Calculated properties

AgWO3 (space group Pm-3m)
functional: DFT-r2SCAN
ratio of the second-greatest to the greatest of the three principal plasma energies: 1
redness a* less yellowness b*: -20

NaLaS2 (space group R-3m)
functional: DFT-r2SCAN
net magnetic moment: 0.00 μB per atom

ReSeS (space group P-1)
functional: r2SCAN+rVV10, averaged at 300 K
mean hole mass: 1.21 mₑ

CsZr2Te6 (space group Immm)
functional: DFT (LDA)
formation energy: -0.87 eV per atom

KBa2Bi3O9 (space group P-3m1)
functional: DFT-HSE06
formation energy: -1.55 eV per atom

CaRhIn2 (space group Cmcm)
functional: DFT-r2SCAN
net magnetic moment: 0.00 μB per atom

Ca3S2Br2 (space group R-3m)
functional: a calculation of masses (PBEsol's bands fitted to HSE06's, without spin-orbit coupling)
remark: or more
electron mass in HSE06, in the heaviest direction: 50 mₑ

NbRh (space group P4/mmm)
functional: DFT-PBEsol
resistivity at 300 K of a square wire 8 nm wide: 17.8 μΩ cm

PrRh2IrB2 (space group Cmmm)
functional: r2SCAN+rVV10
remark: 4f moments left out
net magnetic moment: 0.00 μB per atom

PdBi2 (space group Fm-3m)
functional: DFT-r2SCAN
phonon-limited resistivity at 300 K along the best direction: 11.47 μΩ cm
ratio of the highest to the lowest resistivity by direction: 1.00
phonon-limited resistivity at 77 K by Ziman's formula in r2SCAN: 2.51 μΩ cm
rise of the phonon-limited resistivity with temperature at 300 K in r2SCAN: 0.341 % per K
Drude lifetime of the electrons at 300 K in r2SCAN: 12.7 fs
plasma energy in r2SCAN: 5.80 eV

Ni2BeSi2 (space group P-3m1)
functional: DFT-PBEsol
phonon-limited resistivity at 300 K along the best direction: 6.20 μΩ cm
ratio of the highest to the lowest resistivity by direction: 1.19
resistivity at 300 K of a square wire 8 nm wide: 21.1 μΩ cm

CuAuCl4 (space group C2/c)
functional: r2SCAN+D4
density: 5.00 g/cm³

Ba2SbI (space group R-3m)
functional: r2SCAN+rVV10
volume: 45.2 Å³ per atom

Hg2GeSe2S2 (space group C2)
functional: DFT-r2SCAN
mean electron effective mass: 0.15 electron masses

Ge3Br4Cl2 (space group P-1)
functional: DFT-HSE06
computed least direct gap: 3.32 eV

Hf3Al2 (space group P4/mbm)
functional: DFT-r2SCAN
volume: 19.6 Å³ per atom

MgSiH6 (space group R-3)
functional: DFT-PBEsol
formation energy: -0.01 eV per atom

YbNiH2 (space group P4/mmm)
functional: DFT-r2SCAN
formation energy: -0.48 eV per atom

Lu2NCl2 (space group P-3m1)
functional: rev-vdW-DF2
density: 7.60 g/cm³
states at Fermi level: 0.231 per eV per atom

LiAlSe2 (space group Pna21)
functional: at 1064 nm, r2SCAN carried to HSE06's gap by Miller's rule
largest d for like polarisations at 1064 nm: 5.70 pm/V
powder's d at 1064 nm: 3.53 pm/V
phase-matched d²/n³ at 1064 nm: 0.00 pm²/V²
phase-matched effective d at 1064 nm in the best direction: 0.00 pm/V

gamma′-Fe4N (space group Pm-3m)
functional: DFT-r2SCAN
largest atomic moment: 3.12 μB
magnetisation: 2.33 T
size of the spin polarisation at Fermi level: 60 %
lead of parallel spins over the best other order: 272 meV per magnetic atom
measured: ordered moment = 3 μB (for Fe, corner site), saturation magnetisation = 1.8 T (γ')

CsIO3 (space group Pmn21), carriers: both
functional: a calculation of masses (PBEsol's bands fitted to HSE06's, with spin-orbit coupling)
complexity factor of the holes in HSE06: 1
assured complexity factor of the holes in HSE06: 1
least vertical distance from the holes' band to the next, near its edge, in HSE06: 0.86 eV

La2Rh3Si5 (space group Ibam)
functional: r2SCAN, at 300 K with vibrations
volume at 300 K with vibrations by r2SCAN: 17.67 Å³ per atom

SrCoIr2Si2 (space group Cmmm)
functional: a learned potential, harmonic, on a structure that the potential relaxed and DFT didn't
lowest optical phonon at Γ (negative if imaginary) by a learned potential: 100 cm⁻¹
highest phonon at Γ without the LO shift by a learned potential: 421 cm⁻¹
lowest phonon among the waves that double the cell (negative if imaginary) by a learned potential: -106 cm⁻¹
most imaginary phonon (negative, or 0 if there is none) by a learned potential: -106 cm⁻¹
top of the phonon spectrum by a learned potential: 450 cm⁻¹

TcBe2 (space group P-62m)
functional: DFT-r2SCAN
net magnetic moment: 0.35 μB per atom

Tl2CO3 (space group C2/m)
functional: DFT-HSE06
computed least direct gap: 4.46 eV
density: 6.22 g/cm³
energy above competing phases: -195 meV/atom
measured: Tl2CO3 (monoclinic, C2/m): density = 7.11 g/cm³ (298 K)

Ta2N3 (space group P-4m2)
functional: DFT-r2SCAN
least plasma energy over polarisations: 2.09 eV
share of sunlight that a flat surface absorbs: 60 %
share of daylight that a film 20 nm thick passes: 30 %

AgScS2 (space group I41md)
functional: DFT-r2SCAN
volume: 19.6 Å³ per atom

TbOsPO (space group P4/nmm)
functional: DFT-r2SCAN
remark: 4f moments left out
net magnetic moment: 0.00 μB per atom

Li2B3N3Br2 (space group P321)
functional: rev-vdW-DF2
volume: 16.3 Å³ per atom

YTcGeSi (space group Cmcm)
functional: PET-OMAD, Reuss's bound at 300 K (on a structure that the potential relaxed and DFT didn't)
Reuss bulk modulus at 300 K by a learned potential: 105 GPa

NaYO2 (space group P63/mmc)
functional: a calculation of effective masses (r2SCAN on HSE06's structure, without spin-orbit coupling)
hole mass in the lightest direction: 1.31 mₑ
hole mass in the heaviest direction: 3.00 mₑ
holes' distance to the next band at their edge: 0.46 eV
electrons' least distance to the next band, among the states near their edge: 1.23 eV
holes' least distance to the next band, among the states near their edge: 0.19 eV
distance from the electrons' edge to the other spin's: 0.00 eV